A Zr atom occupying a Lu lattice site (Zr_{Lu}) in YLuSe2F2 (R-3m, No. 166) (1 in 4) was studied in PBEsol (remark: doubtful), where its net spin magnetic moment per cell equals 0.778 μ_B and its maximum spin magnetic moment on a single atom equals 0.364 μ_B.
Within SCAN, a neutral Sr vacancy in Sr2Ta2O7 (Fd-3m) (44-atom cell) is found to have a net spin magnetic moment per cell of 2 μ_B and a maximum spin magnetic moment on a single atom of 0.383 μ_B.
A neutral Sn vacancy in normal spinel Zn2SnO4 (Fd-3m) (28-atom cell) was studied in PBE (remark: doubtful), where its net spin magnetic moment per cell equals 4.002 μ_B.
Within PBE, a Mg atom occupying a Ga lattice site (Mg_{Ga}) in ordered In0.5Ga0.5N (P3m1, No. 156) (1 in 9) (remark: doubtful) is found to have a net spin magnetic moment per cell of 0.303 μ_B and a maximum spin magnetic moment on a single atom of 0.026 μ_B.
An In atom occupying a Zn lattice site (In_{Zn}) in beryllium zinc selenide BeZnSe2 (I-42d, No. 122) (1 in 8) was studied in PBE (remark: doubtful), where its net spin magnetic moment per cell equals 0.108 μ_B and its maximum spin magnetic moment on a single atom equals 0.020 μ_B.
Within r2SCAN+rVV10, a neutral W monovacancy (V_{W}) in ordered Mo0.5W0.5Se2 (P-6m2, No. 187) (24-atom cell) (remark: doubtful: the moment doesn't fit the electron count, so bands are partly filled on this k-mesh) is found to have a net spin magnetic moment per cell of 1.861 μ_B and a maximum spin magnetic moment on a single atom of 0.255 μ_B.
Pb substituting for Sb (site 3 of 3) in BiSb3Se2Te4 (Cm) (1 in 9) was studied in r2SCAN+rVV10 (remark: doubtful: the moment doesn't fit the electron count, so bands are partly filled on this k-mesh), where its net spin magnetic moment per cell equals 0.553 μ_B and its maximum spin magnetic moment on a single atom equals 0.044 μ_B.
Sb substituting for Ge in SnGeS4 (I-4) (1 in 5) was studied in PBEsol, where its net spin magnetic moment per cell equals 1 μ_B and its maximum spin magnetic moment on a single atom equals 0.124 μ_B.
Within PBEsol, an As atom occupying a S lattice site (As_{S}) in HfOS (P213, No. 198) (1 in 8) is found to have a net spin magnetic moment per cell of 0.999 μ_B and a maximum spin magnetic moment on a single atom of 0.280 μ_B.
A neutral N monovacancy (V_{N}) (site 1 of 3) in Ga4Al2N3P3 (P3m1, No. 156) (36-atom cell) was studied in LDA (remark: doubtful), where its net spin magnetic moment per cell equals 0.321 μ_B and its maximum spin magnetic moment on a single atom equals 0.020 μ_B.
Within PBEsol, N substituting for O (next to 1 Al and 2 Nb) in AlNbO4 (Pbcn) (1 in 32) is found to have a net spin magnetic moment per cell of 1 μ_B and a maximum spin magnetic moment on a single atom of 0.547 μ_B.
A Zn atom occupying an Al lattice site (Zn_{Al}) in cesium aluminum oxide CsAlO2 (Fd-3m, No. 227) (1 in 8) was studied in PBEsol, where its net spin magnetic moment per cell equals 0.999 μ_B and its maximum spin magnetic moment on a single atom equals 0.117 μ_B.
The neutral Li interstitial (Li_{i}) in rutile CoF2 (under -1.6% of biaxial strain in the (001) plane, 24-atom cell) was studied in PBEsol, where its net spin magnetic moment per cell equals 23 μ_B and its maximum spin magnetic moment on a single atom equals 2.450 μ_B.
Within PBE, a Ga atom occupying a Si lattice site (Ga_{Si}) in ordered MgSi0.5Ge0.5O3 (R3, No. 146) (1 in 4) is found to have a net spin magnetic moment per cell of 1 μ_B and a maximum spin magnetic moment on a single atom of 0.102 μ_B.
A Ga atom occupying a Ge lattice site (Ga_{Ge}) (site 2 of 2) in ordered Hf0.5Zr0.5GeO4 (I-4, No. 82) (12.5% Ga) was studied in BLYP, where its net spin magnetic moment per cell equals 1 μ_B and its maximum spin magnetic moment on a single atom equals 0.108 μ_B.
A neutral Sn monovacancy (V_{Sn}) (site 3 of 3) in hafnium tin oxide HfSn3O8 (Pmmm, No. 47) (24-atom cell) was studied in SCAN, where its net spin magnetic moment per cell equals 4.001 μ_B and its maximum spin magnetic moment on a single atom equals 0.525 μ_B.
Within r²SCAN, an Al atom occupying a Si lattice site (Al_{Si}) in alpha-quartz SiO2 (1 in 9) is found to have a net spin magnetic moment per cell of 1 μ_B and a maximum spin magnetic moment on a single atom of 0.221 μ_B.
Within LDA, a Pb atom occupying an In lattice site (Pb_{In}) in scandium indium gallium nitride Sc3InGa2N6 (Cm, No. 8) (1 in 4) (remark: doubtful) is found to have a net spin magnetic moment per cell of 0.399 μ_B and a maximum spin magnetic moment on a single atom of 0.125 μ_B.
Within WC, a neutral Sb interstitial in Al4As3Sb (Pmm2) (32-atom cell) is found to have a net spin magnetic moment per cell of 0.925 μ_B and a maximum spin magnetic moment on a single atom of 0.336 μ_B.
Within HSE03, a N atom occupying an O lattice site (N_{O}) in monoclinic NaNiO2 (5.56% N) is found to have a net spin magnetic moment per cell of 8 μ_B and a maximum spin magnetic moment on a single atom of 0.935 μ_B.
Within LAK, a B atom occupying a Si lattice site (B_{Si}) in GeSiN2O (P21, No. 4) (25% B) is found to have a net spin magnetic moment per cell of 1 μ_B and a maximum spin magnetic moment on a single atom of 0.287 μ_B.
An As atom occupying a S lattice site (As_{S}) (site 2 of 3) in ordered HfS1.75Se0.25 (P3m1, No. 156) (1 in 21) was studied in PBE (remark: doubtful), where its net spin magnetic moment per cell equals 0.176 μ_B and its maximum spin magnetic moment on a single atom equals 0.052 μ_B.
Within LDA, a neutral Mg monovacancy (V_{Mg}) (site 2 of 2) in ordered Mg0.5Cd0.25Zn0.25O (Pm, No. 6) (under +0.8% of biaxial strain in the (001) plane (on the ordered crystal's own axes), 32-atom cell) is found to have a net spin magnetic moment per cell of 1.954 μ_B and a maximum spin magnetic moment on a single atom of 0.335 μ_B.
A neutral Si interstitial in diamond cubic Si (Fd-3m) (54-atom cell) was studied in LDA (remark: doubtful), where its net spin magnetic moment per cell equals 0.001 μ_B.
A Fe atom occupying a Mg lattice site (Fe_{Mg}) in B4 MgO (1 in 18) was studied in PBEsol, where its net spin magnetic moment per cell equals 4.074 μ_B and its maximum spin magnetic moment on a single atom equals 3.476 μ_B.
A neutral Mo vacancy (site 2 of 2) in W2Mo2SeTe7 (P3m1) (36-atom cell) was studied in vdW-DF-C09 (remark: doubtful), where its net spin magnetic moment per cell equals 0.498 μ_B and its maximum spin magnetic moment on a single atom equals 0.079 μ_B.
A Nb atom occupying a Ti lattice site (Nb_{Ti}) in tetragonal PbTiO3 (under +2% of biaxial strain in the (001) plane, 1 in 8) was studied in PBEsol (remark: doubtful), where its net spin magnetic moment per cell equals 0.103 μ_B and its maximum spin magnetic moment on a single atom equals 0.009 μ_B.
A Cu atom occupying a Zn lattice site (Cu_{Zn}) in MgZnGeO4 (Imma, No. 74) (1 in 4) was studied in PBEsol, where its net spin magnetic moment per cell equals 0.999 μ_B and its maximum spin magnetic moment on a single atom equals 0.602 μ_B.
Within r²SCAN, a neutral Mg monovacancy (V_{Mg}) (site 1 of 2) in ordered Mg0.75Zn0.25O (Cmmm, No. 65) (32-atom cell) is found to have a net spin magnetic moment per cell of 1.999 μ_B and a maximum spin magnetic moment on a single atom of 0.231 μ_B.
A Co atom occupying a Cu lattice site (Co_{Cu}) in strontium copper oxide SrCu2O2 (I41/amd, No. 141) (25% Co) was studied in PBEsol, where its net spin magnetic moment per cell equals 2 μ_B and its maximum spin magnetic moment on a single atom equals 1.771 μ_B.
A Pb atom occupying a Na lattice site (Pb_{Na}) in sodium manganese oxide NaMnO2 (P2/c, No. 13) (1 in 8) was studied in AM05+U (remark: doubtful: the moment doesn't fit the electron count, so bands are partly filled on this k-mesh), where its net spin magnetic moment per cell equals 0.641 μ_B and its maximum spin magnetic moment on a single atom equals 4.219 μ_B.
Neutral interstitial Ga (Ga_{i}) in zinc-blende GaP (F-43m, No. 216) (32-atom cell) was studied in PBE (remark: doubtful), where its net spin magnetic moment per cell equals 0.012 μ_B and its maximum spin magnetic moment on a single atom equals 0.000 μ_B.